Computed values

formula	space group	theory	ionization energy [eV]
sodium tellurate(111) slab	Pbam, orthorhombic	r2SCAN	6.20
Ba3Y2MoO9(010) slab	Immm, orthorhombic	r2SCAN	3.51